γ-triphosphorus pentanitride was studied in DFT (r2SCAN), where its maximum polar LO phonon wavenumber equals 1297 cm⁻¹.

CaFe2O4-type BaDy₂O₄ (absolute temperature 300 K) was studied in DFT (r2SCAN), where its median free path ℓ of the phonons that carry heat equals 38 nm, its median speed of heat-carrying phonons equals 2.5 km s⁻¹ and its τ_median of heat-conducting phonons equals 14 ps.

Within PBEsol+SOC, Ti₃Ir₂Ga₃ (P6̄2m) is found to have an energy of the highest-frequency phonon mode of 42 meV.

Within DFT (r2SCAN), ErAuPb (F4̄3m) is found to have a root-mean-square displacement of Er along one axis at 0 K of 0.034 angstrom, a root-mean-square displacement of Au along one axis at 0 K of 0.033 angstrom and a root-mean-square displacement of Pb along one axis at 0 K of 0.032 angstrom.